Simulation summary

Sc2Ni2In in P4/mbm, (100) surface, no spin
functional: r²SCAN+rVV10
surface formation energy: 1.80 J/m^2

(110)-oriented HgAg2SiTe3Se surface in Cm, monoclinic
functional: r²SCAN+rVV10
surface formation energy: 0.36 J/m^2

(010)-oriented AuPd3Mg2 surface in Cmmm, orthorhombic
functional: DFT-r2SCAN
surface formation energy: 1.38 J/m^2

(211)-oriented InLa2Te surface in Fm-3m, cubic
functional: DFT-r2SCAN
surface formation energy: 0.48 J/m^2

(20-21)-oriented ZnSc2N surface in P63/mmc, hexagonal
functional: DFT-r2SCAN
surface formation energy: 1.20 J/m^2

IrSbTe in P213, (210) surface
functional: DFT-r2SCAN
surface formation energy: 1.32 J/m^2

(110)-oriented GeH3Cl surface in Cmc21, orthorhombic
functional: r²SCAN+rVV10
surface formation energy: 0.10 J/m^2

Ta2Ni3Ga in P63/mmc, (10-10) surface
functional: DFT-r2SCAN
surface formation energy: 2.50 J/m^2

Co9Si4B2 in I-42m, (321) surface
functional: DFT-r2SCAN
surface formation energy: 2.45 J/m^2

TiV6Ge in Pm-3, (210) surface
functional: DFT-r2SCAN
surface formation energy: 2.48 J/m^2

Zr4N5 in I4/m, (130) surface
functional: DFT-r2SCAN
surface formation energy: 1.21 J/m^2

(210)-oriented B20 RhSi surface
functional: DFT-r2SCAN
surface formation energy: 1.68 J/m^2